Simulation summary

A platinum substitutional on nickel (Pt_{Ni}) in PdNiZn5 (space group P4/mmm) (1 in 4) was studied in HSE (remark: doubtful), where its substitution energy equals -1.10 eV.

Within WC, a tantalum substitutional on titanium (Ta_{Ti}) (site 2 of 3) in lithium hexatitanate (space group C2/m) (1 in 12) (remark: doubtful: it includes the strain energy of another functional's geometry) is found to have a substitution energy of 1.21 eV.

Within MACE-MPA-0+D3(BJ) (machine-learned potential), an arsenic substitutional on tellurium (As_{Te}) (site 2 of 2) in Mo2SSe2Te (space group Cm) (1 in 4) is found to have a substitution energy of 0.46 eV.

Within r²SCAN, an indium substitutional on tantalum (In_{Ta}) in alpha-ditantalum carbide (1 in 18) is found to have a substitution energy of 3.38 eV.

Mg substituting for Ag (next to 12 Ag) in Ag3Cu2 (space group R-3m) (1 in 21) was studied in r²SCAN, where its substitution energy equals -0.43 eV.

A zinc substitutional on silver (Zn_{Ag}) (site 2 of 4) in silver vanadium trioxide (space group P1) (1 in 8) was studied in GGA-PBEsol (remark: doubtful: it relaxed to a cell whose proportions differ from the given one's by over 8%), where its substitution energy equals -1.06 eV.

Within GGA-PBEsol, a cobalt substitutional on nickel (Co_{Ni}) (site 1 of 3) in Ca2Ni3P4 (space group P-4m2) (1 in 12) is found to have a substitution energy of 0.16 eV.

Within r²SCAN, an arsenic substitutional on germanium (As_{Ge}) in Sr3GeO (space group Imma) (1 in 8) is found to have a substitution energy of -0.77 eV.

Within HSE06+D3(BJ), a bismuth substitutional on sulfur (Bi_{S}) in tellurium disulfide (space group C2) (1 in 16) (remark: doubtful: it includes the strain energy of another functional's geometry) is found to have a substitution energy of 0.70 eV.

A niobium substitutional on tantalum (Nb_{Ta}) (12-fold site) in Ta3B2 (space group P4/mbm) (1 in 24) was studied in HSE, where its substitution energy equals 0.02 eV.

An antimony substitutional on molybdenum (Sb_{Mo}) (3-fold site) in MoReS3Te (space group Pm) (1 in 4) was studied in PET-OMat-S (machine-learned potential) (remark: doubtful: it includes the strain energy of another functional's geometry), where its substitution energy equals 4.09 eV.

Co substituting for Cu in Y4RuCu2Zn (space group R-3m) (1 in 8) was studied in HSE, where its substitution energy equals 0.84 eV.

Within r²SCAN+SOC, a tin substitutional on silicon (Sn_{Si}) in dihafnium silicide (space group I4/mcm) (1 in 8) (remark: doubtful: it includes the strain energy of another functional's geometry) is found to have a substitution energy of 1.63 eV.

Lu substituting for Y in Y2Co3ZnGe4 (space group C222) (1 in 6) was studied in r²SCAN, where its substitution energy equals 0.37 eV.

Within HSE, an indium substitutional on mercury (In_{Hg}) in AgCuHgSiSe4 (space group I-4) (1 in 4) (remark: doubtful: it includes the strain energy of another functional's geometry) is found to have a substitution energy of 0.10 eV.

A zinc substitutional on magnesium (Zn_{Mg}) (next to 3 Mg, 1 Pd and 3 Rh) in Mg6Rh2Pd (space group P-3m1) (1 in 24) was studied in r²SCAN+D3(BJ), where its substitution energy equals -0.14 eV.

Within HSE, a silicon substitutional on nitrogen (Si_{N}) (6-fold site) in ZnHfN2 (space group P3m1) (1 in 18) (remark: doubtful: it includes the strain energy of another functional's geometry) is found to have a substitution energy of 4.88 eV.

Within HSE, an indium substitutional on cadmium (In_{Cd}) (site 2 of 2) in ordered Cd0.75Zn0.25S (space group P-4m2) (1 in 12) (remark: doubtful: it includes the strain energy of another functional's geometry) is found to have a substitution energy of 1.21 eV.

Sb substituting for Pb in PbHg3Te4 (space group P-43m) (1 in 4) was studied in HSE (remark: doubtful: it includes the strain energy of another functional's geometry), where its substitution energy equals 1.26 eV.

Within optB88-vdW, a cobalt substitutional on ruthenium (Co_{Ru}) in YRuGa5 (space group P4/mmm) (1 in 4) (remark: doubtful: it includes the strain energy of another functional's geometry) is found to have a substitution energy of 0.12 eV.

Within PET-OMat-S (machine-learned potential), an antimony substitutional on germanium (Sb_{Ge}) (4-fold site) in Sr2ScIr4Ge3 (space group P-4m2) (1 in 12) is found to have a substitution energy of -0.10 eV.

An aluminum substitutional on gallium (Al_{Ga}) in V2GaC (space group P6_3/mmc) (1 in 8) was studied in GGA-PBEsol, where its substitution energy equals 0.10 eV.

A zirconium substitutional on niobium (Zr_{Nb}) in V3TaNb2C6 (space group P-1) (1 in 4) was studied in r²SCAN, where its substitution energy equals -0.49 eV.

Within BEEF-vdW, a palladium substitutional on titanium (Pd_{Ti}) in anatase (titanium(IV) oxide) (1 in 10) is found to have a substitution energy of 9.22 eV.

Within r²SCAN, a copper substitutional on manganese (Cu_{Mn}) in CrMnPd6 (space group P4/mmm) (1 in 4) is found to have a substitution energy of 1.23 eV.

Within HSE, Bi substituting for Ge in hexagonal-diamond Ge (space group P63/mmc) (1 in 48) (remark: doubtful: it includes the strain energy of another functional's geometry) is found to have a substitution energy of 1.50 eV.

Within SevenNet-0 (machine-learned potential), a silver substitutional on zinc (Ag_{Zn}) in LaPt2Zn3 (space group P6/mmm) (1 in 18) is found to have a substitution energy of 0.47 eV.

Within SOGGA, a lead substitutional on silicon (Pb_{Si}) in SrPt2CuSi2 (space group P-3m1) (1 in 8) (remark: doubtful: it includes the strain energy of another functional's geometry) is found to have a substitution energy of 1.63 eV.

Within MACE-MPA-0 (machine-learned potential), a gallium substitutional on platinum (Ga_{Pt}) in PtNi3 (space group Cmmm) (1 in 8) is found to have a substitution energy of -0.86 eV.

Within optB88-vdW, a tungsten substitutional on manganese (W_{Mn}) in orthorhombic MnAl6 (1 in 4) (remark: doubtful: it includes the strain energy of another functional's geometry) is found to have a substitution energy of 0.91 eV.

Within r²SCAN, a ruthenium substitutional on tantalum (Ru_{Ta}) (site 1 of 3) in Ta3Nb2C2N3 (space group P3m1) (1 in 12) is found to have a substitution energy of 1.22 eV.

Within r²SCAN+rVV10, Pd substituting for Ni in NbFeIrNi (space group Pmmm) (1 in 8) (remark: doubtful: it includes the strain energy of another functional's geometry) is found to have a substitution energy of 0.05 eV.